Calculated properties

| Formula | Symmetry | System | Method | Remark | Ionization potential [eV] |
|---|---|---|---|---|---|
| Li2Sr2CTe | Pmn21 | (100) surface, 6.2 Å film | GGA-PBEsol | - | 2.96 |
| ordered Zr₀.₅Ti₀.₅NCl | Pmm2 | nanosheet, 1 layer | GGA-PBE | doubtful | 6.38 |